Calculated properties

Formula; Space group; System; Theory; Remark; Result
TlAgRhF₆ (thallium silver rhodium fluoride); P312, No. 149; -; r2SCAN; -; "density of states effective mass for electrons 6.7 m₀; conduction band effective density of states N_c at 300 K 4.4e+20 cm^-3; E_CBM(opposite spin) − E_CBM 2.20 eV; hole effective mass m_h* 20 m₀; density of states effective mass of holes 12 m₀"
SrSb (strontium antimonide); P6₃/mmc, No. 194; -; r2SCAN+rVV10; -; T_vis of a 10 nm film 56 %
Sr₂MgIrO₆ (strontium magnesium iridium oxide); I4/m, No. 87; -; r2SCAN with spin–orbit coupling; -; "MCA constant 3.70 MJ/m³; magnetocrystalline anisotropy (MCA) 2.8 meV per magnetic atom"
film of Ta (110) on TaN (112̄0) [P6̄2m]; -; -; r2SCAN+rVV10; -; Φ(Ta) − Φ(TaN) -0.14 eV
ZnBe₃Te₄ (zinc beryllium telluride); P4̄3m, No. 215; native Be interstitial (Beᵢ), in the growth that favours it most; r2SCAN with HSE06 band edges; further charges may be stable; defect formation energy E^f for a mid-gap Fermi level 3.00 eV
LaGaSe2; Pm; -; r2SCAN+rVV10; -; "per-axis rms displacement of La atoms from equilibrium at 0 K 0.035 Å; per-axis rms displacement of Ga atoms from equilibrium at 0 K 0.048 Å; per-axis rms displacement of Se atoms from equilibrium at 0 K 0.042 Å"
film of TaP (001) on CdZnTe₂ (100) [zincblende (110)]; -; -; r2SCAN+rVV10; -; dipole-induced potential shift at the interface 0.20 eV
NbO₂ (niobium oxide); P2₁/c, No. 14; substitutional F on the O site (F(O)), site 4e at 0.4 0.2 0.61, in the growth that favours it most; r2SCAN with HSE06 band edges; further charges may be stable; "formation energy at the VBM for charge state +1 -0.59 eV; formation energy at the VBM for charge state 0 0.58 eV"
Pm-3m RuAl(110) on R3m NiS(11-20); -; -; r2SCAN+rVV10; -; "work per unit area to separate the interface into two free surfaces 2.70 J/m²; closest atomic contact across the interface 2.25 Å; Φ(RuAl) − Φ(NiS) -0.72 eV"
Sr₂IrB₁₀ (strontium iridium boride); Pbam, No. 55; -; r2SCAN; -; "electric field gradient (EFG) V_zz at iridium nuclei -28.2 ×10²¹ V/m²; η of the EFG at Ir 0.69"
intermetallic Ag₂AuZnGa; P2₁/m, No. 11; -; r2SCAN; -; "electric field gradient (EFG) V_zz at gold nuclei -3.10 ×10²¹ V/m²; η of the EFG at Au 0.53; abs(C_Q) for Au 41.0 MHz; maximum gold nuclear quadrupole resonance (NQR) frequency 21.4 MHz"
intermetallic Ni₂Pd₄Cu₃; C2/m, No. 12; -; r2SCAN with spin–orbit coupling; -; orbital magnetic moment of nickel with spins along [1 0 −0.59] 0.075 Bohr magnetons